{"compound": "Be₄SeTe₃", "space_group": "P4̄m2", "system": "bismuth replacing tellurium (Bi_Te) (site 1 of 2), 1 in every 24 substituted", "method": "MACE-MPA-0 (machine-learned potential)", "energy of substitution [eV]": 2.26}
{"compound": "SnGeSi", "space_group": "I4̄m2", "system": "neutral silicon-site vacancy (V_Si) (next to 4 Ge), pure-element reservoirs, 30-atom supercell", "method": "LDA", "remark": "doubtful: it includes the strain energy of another functional's geometry", "formation energy [eV]": 2.71}
{"compound": "GaNi₂Mg", "system": "slab model of the (110) surface, thickness ≈ 8 Å, In substituted for the outermost Ga", "method": "LDA", "computed band gap [eV]": 0.00}
{"compound": "Cu3FeS4", "space_group": "I-42m", "method": "SOGGA", "N(E) within ~0.4 eV of EF [states/eV per atom]": 0.616, "near-EF spin polarization [%]": 16.84, "maximum atom-resolved spin moment [μ_B]": 2.424}
{"compound": "Pt₂GdSi₂", "space_group": "P4/nmm", "system": "(100) facet, 6.3 Å thick", "method": "HSEsol", "work function φ [eV]": 4.41}
{"compound": "In2Ga2Se3Te", "system": "neutral Ga vacancy (next to 1 In, 1 Se and 2 Te) in a sheet, 32-atom cell", "method": "vdW-DF2", "remark": "doubtful", "work function φ [eV]": 5.94}
{"compound": "AlSiO₃", "system": "slab model of the (101̄0) surface, film thickness ~8 Å, plane indexed on the ordered lattice, Te replacing the outermost O atoms", "method": "PBEsol", "nearest-neighbor distance averaged over all atoms [Å]": 1.868, "z_max − z_min of the atomic positions [Å]": 8.948, "minimum distance d_min from a substitution site to any atom in the rest of the slab [Å]": 2.431}
{"compound": "Ga₆N₄PAs", "space_group": "P3m1", "system": "iron replacing gallium (Fe_Ga) (site 5 of 6), 1 in every 18 substituted", "method": "r2SCAN", "remark": "doubtful: the moment doesn't fit the electron count, so bands are partly filled on this k-mesh", "computed energy gap between occupied and unoccupied states [eV]": 0.000}
{"compound": "CuNi₂", "space_group": "C2/c", "system": "(001) facet, 4.0 Å thick", "method": "PBEsol", "magnetization M [μB/atom]": 0.39}
{"compound": "ScOI", "system": "F substituting for O (site 2 of 2) in a sheet, 1 in 8", "method": "PBEsol", "work function φ [eV]": 3.57}
{"compound": "SC16 GaAs", "system": "tungsten replacing gallium (W_Ga), 1 in every 16 substituted", "method": "PBEsol", "remark": "doubtful", "energy of substitution [eV]": 2.92}
{"compound": "InPO₄", "space_group": "I4̄", "system": "neutral phosphorus-site vacancy (V_P), 30-site supercell", "method": "PBEsol", "maximum atom-resolved spin moment [μ_B]": 0.221}
{"compound": "Ga₃CdZn₂V", "space_group": "C2/m", "method": "r2SCAN+SOC", "cell volume per atom [Å3/atom]": 16.6}
{"compound": "cubic SrTiO3", "space_group": "Pm-3m", "system": "Gd substituting for Ti, 12.5% Gd", "method": "PBEsol", "lattice parameter along the a axis [Å]": 3.945, "mean dopant–neighbour distance over the 6 closest atoms [Å]": 2.096, "relative variation of the volume per atom [%]": 4.227}
{"compound": "Ti2ZnAl", "space_group": "P4/mmm", "system": "neutral Ti-on-Zn antisite, 32-atom cell", "method": "LDA", "N(E) within ~0.4 eV of EF [states/eV per atom]": 1.004}
{"compound": "SnTi₆Sb₂", "space_group": "P6̄2m", "method": "r2SCAN+SOC", "N(E) within ~0.2 eV of EF [states/eV per atom]": 0.598}
{"compound": "Bi₂Sb₄STe₈", "space_group": "Cm", "system": "free-standing 2D crystal, 1 monolayer", "method": "r2SCAN+D3(BJ)", "ionisation energy [eV]": 5.20}
{"compound": "InSn5", "space_group": "Cmmm", "system": "(010) surface, 7.2 Å film", "method": "LDA", "work function φ [eV]": 4.19}
{"compound": "Al₄N₃P", "space_group": "Pm", "system": "carbon replacing nitrogen (C_N) (site 2 of 3), 1 in every 12 substituted", "method": "r2SCAN", "lattice parameter along the a axis [Å]": 5.344, "lattice parameter b [Å]": 3.207, "lattice parameter c [Å]": 5.833, "mean dopant–neighbour distance over the 4 closest atoms [Å]": 1.916, "relative variation of the volume per atom [%]": 0.405}
{"compound": "TiZr₂HfO₈", "space_group": "Imm2", "system": "(100) facet, 10.1 Å thick", "method": "r2SCAN", "remark": "doubtful: a label or description may not fit the structure that was computed", "ionisation energy [eV]": 7.11}
{"compound": "zircon-type VLuO₄", "space_group": "I4₁/amd", "system": "(100) facet, 3.5 Å thick", "method": "HISS+SOC", "remark": "doubtful: it includes the strain energy of another functional's geometry", "specific surface energy [J m⁻²]": 0.73}
{"compound": "Hf2PSe", "space_group": "R3m", "system": "(11-20) surface, 7.2 Å film", "method": "HSE06", "work function φ [eV]": 3.80}
{"compound": "HfCu₂Se₃", "space_group": "P2₁/m", "system": "free-standing 2D crystal, 1 monolayer", "method": "vdW-DF-C09", "orientationally averaged effective hole mass (harmonic average) [m0]": 0.560}
{"compound": "PtIr₃B₈", "space_group": "Fmm2", "method": "r2SCAN", "N(E) within ~0.4 eV of EF [states/eV per atom]": 0.284, "ΔH_mix relative to IrB₂ (Pmmn) and PtB₂ (Pmmn) [meV atom⁻¹]": 8.521}